Relaxed structures from a DFT study of Cl substituting for Si at the coincidence interface of Si-terminated NiSi2(111) with O-terminated α-quartz SiO2(0001)

They can include metastable forms and reference structures, such as a clean host or a free molecule. Learned potentials proposed many of the starting structures, and made any amorphous part.

A periodic cell (ClNi37O48Si93), relaxed in r2SCAN with the first 33 atoms held:
179
Lattice="9.52 3.2978 0 -7.616 6.5957 0 -0.1953 -0.3357 27.5296" pbc="T T T"
Si -4.753 6.442 22.61
Si -0.022 7.899 22.603
Si -1.244 3.285 22.786
Si 3.394 4.51 22.949
O 3.27 1.289 23.214
O 0.032 6.485 23.381
O -1.68 4.636 23.582
O -0.311 2.35 23.738
O 7.643 2.522 23.679
O -5.038 5.407 23.823
O 2.839 5.8 23.769
O 3.867 3.497 24.172
Si -0.934 5.776 24.534
Si 3.783 1.877 24.675
Si 0.15 2.378 25.323
Si 2.154 5.787 25.291
Si 0.15 8.963 25.319
Si -5.512 5.615 25.396
Si 5.957 5.669 25.535
Ni -1.815 7.686 25.906
Ni 2.075 1.288 26.141
Ni 4.016 4.518 26.146
Ni 0.282 4.607 26.116
Ni 2.062 7.893 26.2
Ni -1.741 1.216 26.251
Ni -3.65 4.499 26.314
Si 5.871 3.309 26.742
Si 0.188 0.184 26.756
Si 2.116 3.443 26.841
Si -1.652 3.479 26.819
Si -3.659 6.703 26.821
Si 3.953 6.721 26.774
Si 0.157 6.785 26.802
Si -1.559 8.123 0.725
Si 4.182 4.807 0.845
Si 0.407 4.874 0.849
Si -1.529 1.573 0.925
Si 2.282 1.582 0.862
Si 2.274 8.168 0.897
Si -3.39 4.887 0.964
Ni 6.09 3.718 1.635
Ni 4.196 7.02 1.635
Ni 0.375 0.477 1.694
Ni -1.49 3.764 1.725
Ni 2.287 3.766 1.733
Ni -3.438 7.077 1.708
Ni 0.354 7.073 1.676
Si 0.393 2.659 2.447
Si 4.189 2.659 2.429
Si -5.345 5.942 2.395
Si 6.101 5.934 2.405
Si -1.524 5.975 2.432
Si 2.267 5.972 2.409
Si 0.373 9.257 2.413
Si 0.355 0.456 4.005
Si 6.072 3.747 3.957
Si -1.528 3.758 4.021
Si 2.282 3.752 4.022
Si -3.443 7.042 3.998
Si 4.169 7.035 3.966
Si 0.366 7.059 3.981
Ni -5.36 5.92 4.73
Ni 6.065 5.945 4.749
Ni 0.372 2.649 4.785
Ni 4.192 2.639 4.76
Ni -1.53 5.959 4.769
Ni 2.265 5.969 4.761
Ni 0.349 9.254 4.751
Si 2.279 1.509 5.507
Si -1.566 1.564 5.529
Si -3.449 4.847 5.52
Si 4.161 4.846 5.513
Si 0.388 4.863 5.537
Si 2.255 8.152 5.542
Si -1.534 8.143 5.558
Si 0.356 2.63 7.099
Si 4.173 2.569 7.08
Si -1.502 5.95 7.099
Si 0.318 9.26 7.09
Si -5.365 5.801 7.155
Si 2.349 6.006 7.178
Si 5.95 5.991 7.172
Ni 2.268 1.468 7.768
Ni -1.587 1.569 7.809
Ni 4.128 4.697 7.774
Ni 0.399 4.843 7.823
Ni -3.37 4.9 7.792
Ni 2.155 8.201 7.83
Ni -1.538 8.119 7.898
Si 0.335 0.47 8.589
Si -1.539 3.748 8.574
Si 2.237 3.663 8.591
Si 6.06 3.741 8.59
Si -3.446 7.021 8.637
Si 0.369 7.02 8.657
Ni 4.155 7.007 8.793
Si 2.311 1.465 10.091
Si -3.591 4.709 10.131
Si 4.122 4.981 10.055
Si -1.533 1.477 10.171
Si 0.317 4.845 10.181
Si 2.432 8.028 10.182
Si -1.526 8.128 10.287
Ni 0.421 0.35 10.819
Ni -1.613 3.705 10.816
Ni 2.244 3.716 10.829
Ni 5.964 3.759 10.832
Ni -3.4 6.92 10.914
Ni 0.43 7.102 10.922
Ni 4.192 7.002 11.384
Si 4.109 2.525 11.577
Si 6.131 5.853 11.623
Si 7.945 2.739 11.702
Si -5.317 5.924 11.692
Si -1.433 5.891 11.674
Si 2.162 5.871 11.691
Ni 4.039 4.729 12.473
Cl 0.98 2.508 12.647
Si -1.17 2.93 12.921
Si 4.066 6.684 13.634
Si 8.034 4.002 13.753
Si -0.853 5.133 13.871
Si 3.877 3.073 13.971
O -0.197 0.068 14.549
O 0.653 5.006 14.546
O 2.914 7.533 14.454
O 4.83 1.897 14.591
O 5.361 6.614 14.66
O 6.801 4.248 14.828
O 2.568 3.073 14.948
O -1.719 6.033 14.901
Si 2.187 8.655 15.387
Si 1.423 4.027 15.603
Si 6.072 5.487 15.608
Si -2.512 7.252 15.608
O -3.88 6.6 16.135
O 0.848 8.055 16.064
O 0.323 3.064 16.322
O -2.339 3.019 16.441
O 4.921 4.781 16.5
O -6.338 5.833 16.556
O 2.24 4.945 16.664
O -1.653 7.834 16.841
Si -0.978 3.21 17.298
Si -4.941 6.191 17.27
Si -0.15 8.167 17.332
Si 3.629 4.718 17.484
O -0.87 4.688 17.933
O 7.471 3.033 18.024
O -4.452 4.893 18.123
O 3.595 3.27 18.19
O 2.464 0.852 18.25
O 0.296 7.053 18.407
O -1.009 2.108 18.468
O 3.756 5.899 18.554
Si 3.034 2.076 19.128
Si -0.312 5.71 19.062
Si 7.88 4.097 19.178
Si 4.339 7.241 19.225
O 3.099 8.061 19.827
O 0.903 5.067 19.92
O -1.597 6.104 19.946
O 4.266 1.562 20.04
O 1.768 2.592 19.985
O -0.487 0.202 20.113
O 6.574 4.469 20.076
O -4.141 3.486 20.375
Si 1.122 3.772 20.876
Si -2.463 7.09 20.873
Si 2.303 8.992 20.866
Si 5.877 5.459 21.166
O -0.36 3.468 21.44
O -3.479 6.096 21.671
O 1.29 8.029 21.679
O -6.129 6.488 21.761
O -1.423 7.956 21.777
O 4.609 4.78 21.921
O 2.134 3.987 22.105
O -2.598 2.548 22.326

A periodic cell (ClNi37O48Si93), relaxed in r2SCAN with the first 33 atoms held:
179
Lattice="9.52 3.2978 0 -7.616 6.5957 0 -0.1953 -0.3357 27.5296" pbc="T T T"
Si -4.753 6.442 22.61
Si -0.022 7.899 22.603
Si -1.244 3.285 22.786
Si 3.394 4.51 22.949
O 3.27 1.289 23.214
O 0.032 6.485 23.381
O -1.68 4.636 23.582
O -0.311 2.35 23.738
O 7.643 2.522 23.679
O -5.038 5.407 23.823
O 2.839 5.8 23.769
O 3.867 3.497 24.172
Si -0.934 5.776 24.534
Si 3.783 1.877 24.675
Si 0.15 2.378 25.323
Si 2.154 5.787 25.291
Si 0.15 8.963 25.319
Si -5.512 5.615 25.396
Si 5.957 5.669 25.535
Ni -1.815 7.686 25.906
Ni 2.075 1.288 26.141
Ni 4.016 4.518 26.146
Ni 0.282 4.607 26.116
Ni 2.062 7.893 26.2
Ni -1.741 1.216 26.251
Ni -3.65 4.499 26.314
Si 5.871 3.309 26.742
Si 0.188 0.184 26.756
Si 2.116 3.443 26.841
Si -1.652 3.479 26.819
Si -3.659 6.703 26.821
Si 3.953 6.721 26.774
Si 0.157 6.785 26.802
Si -1.551 8.13 0.721
Si 4.19 4.817 0.844
Si 0.419 4.883 0.848
Si -1.518 1.582 0.925
Si 2.29 1.59 0.859
Si 2.285 8.183 0.894
Si -3.378 4.904 0.964
Ni 6.098 3.724 1.63
Ni 4.208 7.037 1.633
Ni 0.384 0.49 1.7
Ni -1.475 3.778 1.721
Ni 2.3 3.772 1.73
Ni -3.424 7.094 1.712
Ni 0.368 7.087 1.671
Si 4.2 2.674 2.439
Si 6.115 5.944 2.387
Si -5.332 5.962 2.394
Si -1.508 5.99 2.428
Si 2.28 5.981 2.398
Si 0.382 9.27 2.411
Si 0.407 2.672 2.453
Si 6.086 3.764 3.95
Si 0.371 0.478 4.01
Si -1.499 3.782 4.016
Si 2.3 3.762 4.019
Si -3.419 7.072 4.001
Si 0.391 7.079 3.975
Si 4.191 7.058 3.959
Ni -5.336 5.951 4.731
Ni 2.289 5.976 4.741
Ni 6.094 5.962 4.716
Ni 0.394 2.67 4.795
Ni 4.208 2.669 4.785
Ni -1.5 5.987 4.762
Ni 0.358 9.275 4.751
Si 2.302 1.532 5.531
Si -1.545 1.585 5.529
Si -3.419 4.867 5.485
Si 0.412 4.887 5.545
Si 4.191 4.881 5.497
Si 2.277 8.17 5.5
Si -1.519 8.164 5.574
Si 4.2 2.62 7.112
Si 0.4 2.658 7.112
Si -1.459 5.996 7.1
Si 6.013 6.011 7.124
Si 0.336 9.278 7.089
Si -5.326 5.846 7.154
Si 2.379 6.022 7.155
Ni -3.319 4.908 7.732
Ni 2.307 1.51 7.81
Ni -1.547 1.587 7.817
Ni 4.193 4.778 7.759
Ni 0.432 4.878 7.842
Ni 2.193 8.207 7.751
Ni -1.528 8.147 7.933
Si 0.382 0.45 8.55
Si 2.314 3.724 8.57
Si -1.507 3.783 8.555
Si 6.073 3.777 8.603
Si -3.434 7.009 8.68
Si 0.422 7.089 8.654
Ni 4.193 7.111 8.828
Si -3.502 4.739 10.049
Si -1.578 1.534 10.149
Si 4.159 5.164 10.069
Si 2.475 8.178 10.148
Si 2.313 1.551 10.18
Si 0.377 4.924 10.185
Si -1.524 8.198 10.332
Ni 0.354 0.523 10.759
Ni -1.529 3.745 10.797
Ni 2.303 3.878 10.802
Ni 5.954 3.849 10.854
Ni -3.383 6.941 10.947
Ni 0.455 7.166 10.907
Ni 4.288 7.216 11.447
Si 4.092 2.579 11.593
Si 0.443 2.681 11.559
Si -1.378 5.966 11.648
Si 7.97 2.817 11.695
Si 2.24 6.018 11.669
Si 6.178 5.937 11.768
Ni 4.079 4.856 12.456
Cl -4.679 5.828 12.709
Si -1.349 3.042 13.091
Si 3.732 3.042 13.825
Si 8.072 4.035 13.772
Si 4.032 6.573 13.799
Si -0.944 5.245 13.879
O -0.154 0.072 14.524
O 2.256 3.003 14.544
O 2.864 7.486 14.483
O 0.542 5.073 14.574
O 4.669 2.05 14.731
O 6.851 4.22 14.876
O -1.78 6.216 14.852
O 5.273 6.535 14.86
Si 2.174 8.658 15.387
Si 1.368 3.992 15.476
Si 6.105 5.412 15.707
Si -2.585 7.365 15.652
O 0.814 8.086 16.044
O -3.895 6.633 16.218
O 0.338 3.06 16.326
O 2.383 4.814 16.443
O -2.305 3 16.473
O -6.358 5.824 16.563
O 5.049 4.656 16.66
O -1.678 7.896 16.874
Si -0.947 3.211 17.319
Si -4.97 6.154 17.305
Si -0.16 8.195 17.33
Si 3.642 4.628 17.459
O -0.85 4.701 17.927
O 7.51 3.058 18.021
O -4.494 4.812 18.093
O 3.511 3.195 18.176
O 2.413 0.76 18.35
O 0.297 7.066 18.39
O -0.973 2.128 18.507
O 3.648 5.846 18.507
Si -0.31 5.728 19.057
Si 2.988 2.026 19.163
Si 7.908 4.104 19.189
Si 4.282 7.167 19.19
O 3.073 8.013 19.819
O 0.9 5.077 19.919
O -1.601 6.121 19.933
O 1.736 2.578 20.013
O -0.466 0.194 20.12
O 4.244 1.564 20.069
O 6.597 4.446 20.091
O -4.185 3.419 20.329
Si 1.113 3.784 20.879
Si -2.467 7.089 20.88
Si 2.31 8.968 20.86
Si 5.877 5.437 21.162
O -0.368 3.486 21.443
O -3.47 6.087 21.682
O -6.115 6.465 21.744
O 1.292 8.021 21.683
O -1.422 7.956 21.778
O 4.618 4.757 21.93
O 2.131 3.999 22.103
O -2.606 2.565 22.316

A slab (ClNi37O48Si93), relaxed in r2SCAN with the first 33 atoms held:
179
Lattice="9.52 3.2978 0 -7.616 6.5957 0 0 0 39.83" pbc="T T F"
Si -4.753 6.442 14.971
Si -0.022 7.899 14.964
Si -1.244 3.285 15.147
Si 3.394 4.51 15.31
O 3.27 1.289 15.575
O 0.032 6.485 15.743
O -1.68 4.636 15.944
O 0.027 9.118 16.041
O -0.311 2.35 16.1
O 2.839 5.8 16.13
O -5.038 5.407 16.185
O 3.867 3.497 16.533
Si -0.934 5.776 16.896
Si 3.783 1.877 17.036
Si 0.15 2.378 17.685
Si 2.154 5.787 17.652
Si 0.15 8.963 17.681
Si -5.512 5.615 17.757
Si 5.957 5.669 17.897
Ni -1.815 7.686 18.267
Ni 2.075 1.288 18.502
Ni 4.016 4.518 18.508
Ni 0.282 4.607 18.478
Ni 7.779 4.514 18.612
Ni 2.062 7.893 18.561
Ni -3.65 4.499 18.675
Si 0.188 0.184 19.118
Si 5.871 3.309 19.104
Si 3.953 6.721 19.136
Si 2.116 3.443 19.202
Si -1.652 3.479 19.181
Si -3.659 6.703 19.183
Si 0.157 6.785 19.164
O 6.503 5.01 6.496
O -1.654 6.472 6.517
O 3 8.057 6.519
O 1.88 3.208 6.592
O 7.271 3.974 7.47
O 2.553 2.16 7.619
O 3.386 6.952 7.629
O -1.048 5.502 7.655
Si 6.283 5.105 8.095
Si -2.12 6.661 8.056
Si 2.556 8.284 8.059
Si 1.561 3.324 8.173
O -3.593 6.282 8.528
O 1.03 8.225 8.507
O 0.141 2.894 8.768
O 4.915 4.626 8.765
O -2.545 2.994 8.95
O -6.206 6.035 9.009
O -1.568 7.866 8.974
O 2.235 4.484 9.075
Si -4.748 6.307 9.649
Si -0.122 8.197 9.629
Si -1.129 3.178 9.725
Si 3.677 4.712 9.791
O -0.963 4.667 10.326
O 2.783 1.158 10.358
O 7.367 3.021 10.396
O 3.721 6.163 10.496
O -4.413 5.136 10.725
O 0.254 7.022 10.68
O -1.154 2.116 10.946
O 3.826 3.551 10.912
Si -0.329 5.7 11.4
Si 3.158 2.21 11.522
Si 4.386 7.222 11.52
Si 7.899 4.005 11.571
O 0.896 5.055 12.245
O 1.782 2.586 12.301
O 9.194 3.36 12.269
O -1.569 6.125 12.333
O 3.177 7.831 12.378
O 4.253 1.545 12.489
O 5.457 6.508 12.496
O 6.707 4.222 12.655
Si 1.13 3.763 13.206
Si 2.357 8.919 13.214
Si -2.459 7.066 13.275
Si 5.922 5.346 13.522
O -0.34 3.455 13.808
O 1.262 8.058 14.028
O -3.474 6.053 14.055
O -6.124 6.485 14.111
O -1.445 7.941 14.192
O 4.628 4.77 14.31
O 2.152 3.994 14.433
O -2.619 2.598 14.68
Si -1.747 7.787 20.621
Si 0.228 4.54 20.74
Si 4.002 4.473 20.739
Si 2.103 1.244 20.752
Si 7.817 4.529 20.818
Si 2.095 7.835 20.787
Si -3.57 4.546 20.856
Ni 5.906 3.386 21.531
Ni 4.015 6.689 21.527
Ni 0.202 0.142 21.593
Ni -1.664 3.428 21.599
Ni 2.106 3.434 21.616
Ni -3.622 6.733 21.597
Ni 0.173 6.745 21.559
Si 0.216 2.326 22.333
Si 4.003 2.319 22.3
Si -5.522 5.607 22.3
Si -1.7 5.638 22.307
Si 2.084 5.641 22.287
Si 5.928 5.609 22.276
Si 0.197 8.928 22.295
Si 5.897 3.424 23.849
Si 0.197 0.133 23.906
Si -1.679 3.435 23.897
Si 2.109 3.426 23.904
Si -3.614 6.699 23.889
Si 0.197 6.746 23.867
Si 4.005 6.71 23.857
Ni 4.008 2.294 24.627
Ni -1.686 5.629 24.633
Ni 2.09 5.65 24.631
Ni 5.921 5.637 24.611
Ni 0.18 8.947 24.632
Ni 0.212 2.333 24.677
Ni -5.519 5.582 24.651
Si 4.006 4.526 25.31
Si 2.101 1.177 25.413
Si -3.592 4.529 25.423
Si 0.224 4.543 25.442
Si 7.798 4.553 25.428
Si -1.697 7.815 25.412
Si 2.077 7.831 25.436
Si 3.992 2.233 26.95
Si 0.198 2.321 27.004
Si -1.631 5.633 26.968
Si 5.825 5.7 27.035
Si 0.157 8.964 26.971
Si -5.517 5.466 27.081
Si 2.201 5.698 27.059
Ni 4.019 4.393 27.527
Ni 2.071 1.144 27.692
Ni 0.25 4.529 27.745
Ni -3.467 4.599 27.705
Ni 7.794 4.568 27.722
Ni -1.692 7.801 27.714
Ni 1.96 7.896 27.724
Si 2.148 3.377 28.414
Si 5.888 3.425 28.438
Si -3.613 6.738 28.531
Ni 3.995 6.702 28.507
Si 0.168 0.134 28.552
Si -1.671 3.438 28.553
Si 0.184 6.716 28.587
Si 3.987 4.723 29.79
Si -3.683 4.489 30.026
Si 2.088 1.218 30.065
Si 0.215 4.514 30.118
Si 7.803 4.472 30.075
Si 2.218 7.742 30.061
Si -1.728 7.836 30.093
Ni 2.211 3.449 30.621
Ni 5.812 3.463 30.653
Ni 0.185 0.095 30.838
Ni -3.646 6.749 30.808
Ni -1.66 3.35 30.862
Ni 0.181 6.716 30.887
Ni 4.041 6.708 31.003
Si 0.34 2.323 31.609
Si -1.772 5.633 31.583
Si 0.115 8.945 31.627
Si 1.969 5.531 31.748
Si 6.022 5.538 31.726
Si -5.511 5.627 31.671
Si 3.981 2.187 32.047
Ni 4.021 4.541 32.105
Si 5.939 3.272 33.068
Si 2.022 3.379 33.053
Si -2.533 3.992 33.072
Si 4.524 6.989 33.272
Cl -1.5 3.534 34.787

A slab (Ni37O48Si94), relaxed in r2SCAN with the first 33 atoms held:
179
Lattice="9.52 3.2978 0 -7.616 6.5957 0 0 0 39.83" pbc="T T F"
Si -4.753 6.442 14.971
Si -0.022 7.899 14.964
Si -1.244 3.285 15.147
Si 3.394 4.51 15.31
O 3.27 1.289 15.575
O 0.032 6.485 15.743
O -1.68 4.636 15.944
O 0.027 9.118 16.041
O -0.311 2.35 16.1
O 2.839 5.8 16.13
O -5.038 5.407 16.185
O 3.867 3.497 16.533
Si -0.934 5.776 16.896
Si 3.783 1.877 17.036
Si 0.15 2.378 17.685
Si 2.154 5.787 17.652
Si 0.15 8.963 17.681
Si -5.512 5.615 17.757
Si 5.957 5.669 17.897
Ni -1.815 7.686 18.267
Ni 2.075 1.288 18.502
Ni 4.016 4.518 18.508
Ni 0.282 4.607 18.478
Ni 7.779 4.514 18.612
Ni 2.062 7.893 18.561
Ni -3.65 4.499 18.675
Si 0.188 0.184 19.118
Si 5.871 3.309 19.104
Si 3.953 6.721 19.136
Si 2.116 3.443 19.202
Si -1.652 3.479 19.181
Si -3.659 6.703 19.183
Si 0.157 6.785 19.164
O 6.504 5.004 6.499
O -1.655 6.471 6.518
O 2.999 8.057 6.52
O 1.878 3.209 6.592
O 7.27 3.97 7.476
O 2.552 2.16 7.619
O 3.389 6.952 7.629
O -1.049 5.5 7.655
Si 6.282 5.101 8.097
Si -2.12 6.658 8.057
Si 2.556 8.283 8.059
Si 1.559 3.323 8.174
O -3.593 6.279 8.529
O 1.031 8.219 8.51
O 0.139 2.893 8.769
O 4.913 4.624 8.767
O -2.547 2.991 8.952
O -6.208 6.035 9.009
O -1.568 7.862 8.976
O 2.233 4.483 9.076
Si -4.749 6.306 9.65
Si -0.122 8.193 9.631
Si -1.13 3.175 9.726
Si 3.674 4.713 9.793
O -0.966 4.665 10.327
O 2.783 1.16 10.355
O 7.367 3.018 10.396
O 3.719 6.165 10.494
O -4.416 5.138 10.728
O 0.252 7.019 10.683
O -1.153 2.113 10.947
O 3.823 3.553 10.915
Si -0.328 5.696 11.401
Si 3.159 2.208 11.522
Si 4.387 7.22 11.521
Si 7.902 4 11.571
O 0.9 5.048 12.241
O 1.786 2.579 12.306
O 9.2 3.353 12.262
O -1.564 6.118 12.341
O 3.183 7.823 12.389
O 4.259 1.54 12.483
O 5.462 6.5 12.489
O 6.714 4.216 12.66
Si 1.131 3.759 13.206
Si 2.359 8.917 13.215
Si -2.457 7.063 13.275
Si 5.924 5.343 13.521
O -0.339 3.454 13.808
O 1.261 8.059 14.027
O -3.474 6.053 14.055
O -6.125 6.486 14.112
O -1.446 7.94 14.193
O 4.628 4.77 14.309
O 2.152 3.993 14.434
O -2.619 2.599 14.679
Si -1.746 7.788 20.621
Si 0.227 4.539 20.739
Si 3.999 4.476 20.739
Si 2.102 1.246 20.752
Si 7.813 4.536 20.818
Si 2.092 7.837 20.787
Si -3.569 4.547 20.857
Ni 5.903 3.388 21.531
Ni 4.012 6.693 21.532
Ni 0.196 0.147 21.588
Ni -1.664 3.432 21.61
Ni 2.107 3.433 21.617
Ni -3.62 6.737 21.6
Ni 0.173 6.742 21.558
Si 0.217 2.328 22.34
Si 4.002 2.321 22.31
Si -5.525 5.615 22.294
Si -1.701 5.643 22.317
Si 2.083 5.639 22.291
Si 5.925 5.61 22.28
Si 0.193 8.927 22.289
Si 0.185 0.138 23.899
Si -1.684 3.438 23.908
Si 2.107 3.423 23.906
Si 5.889 3.424 23.851
Si -3.615 6.702 23.891
Si 0.193 6.742 23.865
Si 3.995 6.715 23.86
Ni 4.005 2.292 24.643
Ni -5.531 5.597 24.64
Ni 2.085 5.645 24.638
Ni 5.907 5.636 24.617
Ni 0.172 8.94 24.619
Ni 0.212 2.332 24.685
Ni -1.687 5.638 24.655
Si 3.998 4.523 25.333
Si 2.098 1.181 25.441
Si -3.608 4.534 25.402
Si 7.792 4.546 25.407
Si -1.702 7.824 25.438
Si 2.073 7.833 25.416
Si 0.221 4.541 25.455
Si 3.982 2.237 26.971
Si 0.197 2.327 27.012
Si -1.639 5.649 26.991
Si 5.798 5.703 27.037
Si 0.147 8.965 26.96
Si -5.532 5.483 27.068
Si 2.186 5.695 27.057
Ni 3.989 4.386 27.555
Ni 2.069 1.155 27.74
Ni -3.501 4.617 27.669
Ni 7.782 4.562 27.677
Ni 1.958 7.897 27.689
Ni 0.239 4.535 27.766
Ni -1.697 7.826 27.763
Si 0.145 0.131 28.535
Si -1.702 3.433 28.489
Si 2.124 3.391 28.481
Si 5.879 3.461 28.466
Si -3.606 6.73 28.547
Ni 3.962 6.711 28.535
Si 0.205 6.726 28.595
Si 3.928 4.675 29.819
Si -3.654 4.494 29.992
Si 7.852 4.452 30.045
Si 2.317 7.658 30.018
Si 2.112 1.155 30.114
Si 0.177 4.525 30.142
Si -1.659 7.889 30.128
Ni -1.759 3.305 30.735
Ni 2.079 3.339 30.726
Ni 5.839 3.586 30.696
Ni -7.393 6.604 30.807
Ni -3.558 6.721 30.83
Ni 0.242 6.751 30.896
Ni 4.215 6.62 30.992
Si 0.187 2.256 31.603
Si -5.446 5.597 31.642
Si -1.712 5.558 31.592
Si 0.105 9.011 31.642
Si 4.098 2.243 31.691
Ni 3.872 4.439 32.124
Si 2.116 6.175 32.216
Si 5.907 5.686 32.495
Si 1.773 3.951 32.914
Si -1.655 3.685 33.043
Si 5.917 3.309 33.101
Si 4.007 7.125 33.306
Si 0.236 2.571 33.99

A slab (ClNi37O48Si93), relaxed in r2SCAN with the first 33 atoms held:
179
Lattice="9.52 3.2978 0 -7.616 6.5957 0 0 0 39.83" pbc="T T F"
Si -4.753 6.442 14.971
Si -0.022 7.899 14.964
Si -1.244 3.285 15.147
Si 3.394 4.51 15.31
O 3.27 1.289 15.575
O 0.032 6.485 15.743
O -1.68 4.636 15.944
O 0.027 9.118 16.041
O -0.311 2.35 16.1
O 2.839 5.8 16.13
O -5.038 5.407 16.185
O 3.867 3.497 16.533
Si -0.934 5.776 16.896
Si 3.783 1.877 17.036
Si 0.15 2.378 17.685
Si 2.154 5.787 17.652
Si 0.15 8.963 17.681
Si -5.512 5.615 17.757
Si 5.957 5.669 17.897
Ni -1.815 7.686 18.267
Ni 2.075 1.288 18.502
Ni 4.016 4.518 18.508
Ni 0.282 4.607 18.478
Ni 7.779 4.514 18.612
Ni 2.062 7.893 18.561
Ni -3.65 4.499 18.675
Si 0.188 0.184 19.118
Si 5.871 3.309 19.104
Si 3.953 6.721 19.136
Si 2.116 3.443 19.202
Si -1.652 3.479 19.181
Si -3.659 6.703 19.183
Si 0.157 6.785 19.164
O 6.502 5.01 6.493
O -1.651 6.482 6.514
O 3.001 8.056 6.517
O 1.885 3.214 6.589
O 7.273 3.978 7.468
O 2.556 2.165 7.616
O 3.39 6.953 7.628
O -1.046 5.509 7.65
Si 6.285 5.109 8.091
Si -2.116 6.668 8.053
Si 2.559 8.286 8.056
Si 1.564 3.329 8.17
O -3.59 6.289 8.525
O 1.034 8.226 8.506
O 0.143 2.9 8.763
O 4.919 4.63 8.766
O -2.542 3.001 8.942
O -6.203 6.039 9.003
O -1.564 7.871 8.974
O 2.239 4.488 9.073
Si -4.745 6.31 9.645
Si -0.118 8.2 9.629
Si -1.127 3.184 9.719
Si 3.68 4.714 9.791
O -0.961 4.673 10.321
O 2.783 1.159 10.358
O 7.374 3.025 10.395
O 3.724 6.163 10.498
O -4.409 5.137 10.718
O 0.256 7.026 10.681
O -1.154 2.123 10.94
O 3.827 3.551 10.91
Si -0.329 5.704 11.398
Si 3.158 2.212 11.521
Si 4.381 7.231 11.518
Si 7.894 4.015 11.569
O 0.894 5.058 12.246
O 1.782 2.589 12.298
O 9.181 3.378 12.287
O -1.571 6.128 12.329
O 3.163 7.85 12.355
O 4.251 1.547 12.492
O 5.443 6.527 12.51
O 6.692 4.237 12.64
Si 1.129 3.765 13.205
Si 2.351 8.927 13.214
Si -2.46 7.068 13.274
Si 5.916 5.356 13.521
O -0.34 3.456 13.808
O 1.264 8.057 14.029
O -3.473 6.054 14.056
O -6.123 6.484 14.111
O -1.444 7.942 14.19
O 4.627 4.772 14.312
O 2.152 3.994 14.431
O -2.618 2.597 14.678
Si -1.745 7.787 20.621
Si 0.225 4.54 20.74
Si 4 4.477 20.738
Si 2.106 1.245 20.753
Si 7.815 4.533 20.818
Si 2.093 7.834 20.787
Si -3.573 4.547 20.858
Ni 5.905 3.386 21.523
Ni 4.011 6.692 21.534
Ni 0.202 0.145 21.581
Ni -1.67 3.429 21.603
Ni 2.106 3.435 21.609
Ni -3.618 6.735 21.602
Ni 0.173 6.742 21.563
Si 0.216 2.329 22.327
Si 4.002 2.325 22.298
Si -5.523 5.613 22.295
Si -1.699 5.637 22.314
Si 2.083 5.637 22.291
Si 5.923 5.606 22.279
Si 0.197 8.93 22.286
Si 5.896 3.422 23.843
Si 0.199 0.139 23.894
Si -1.688 3.432 23.9
Si 2.11 3.427 23.898
Si -3.605 6.703 23.894
Si 0.2 6.742 23.87
Si 3.999 6.714 23.863
Ni 4.009 2.302 24.623
Ni -5.517 5.6 24.643
Ni 2.09 5.643 24.64
Ni 5.905 5.624 24.613
Ni 0.186 8.951 24.616
Ni 0.21 2.337 24.664
Ni -1.68 5.625 24.651
Si 2.102 1.194 25.414
Si -3.6 4.521 25.402
Si 3.996 4.52 25.353
Si 7.797 4.555 25.413
Si -1.696 7.824 25.398
Si 2.084 7.831 25.405
Si 0.23 4.536 25.458
Si 3.988 2.248 26.946
Si 0.201 2.335 26.991
Si -1.636 5.63 26.983
Si 5.8 5.683 27.034
Si 0.166 8.965 26.951
Si -5.522 5.485 27.07
Si 2.187 5.679 27.065
Ni 3.989 4.379 27.593
Ni 2.075 1.183 27.701
Ni -3.495 4.581 27.672
Ni 7.794 4.578 27.697
Ni -1.69 7.823 27.695
Ni 1.979 7.88 27.677
Ni 0.248 4.519 27.781
Si 5.901 3.435 28.435
Si 0.169 0.121 28.482
Si -1.691 3.445 28.528
Si 2.121 3.387 28.533
Si -3.604 6.732 28.466
Si 0.198 6.721 28.539
Ni 3.99 6.698 28.594
Si 3.97 4.653 29.859
Si -3.789 4.445 29.989
Si 7.858 4.477 30.032
Si 2.21 7.706 30.034
Si 2.101 1.201 30.055
Si -1.699 7.849 30.057
Si 0.178 4.531 30.178
Ni 5.895 3.462 30.665
Ni -7.378 6.643 30.744
Ni -3.62 6.705 30.72
Ni -1.76 3.388 30.829
Ni 2.086 3.416 30.824
Ni 0.193 6.744 30.807
Ni 3.911 6.622 31.105
Si 3.981 2.241 31.488
Si -1.732 5.686 31.531
Si 0.223 2.221 31.56
Si -5.489 5.615 31.645
Si 0.182 8.948 31.603
Si 5.928 5.653 31.659
Si 1.956 5.538 31.841
Ni 4.121 4.378 32.148
Si -1.534 2.211 33.145
Si 6.338 3.621 33.132
Si -2.62 4.219 33.125
Si 4.48 7.154 33.337
Cl 1.32 5.438 33.85
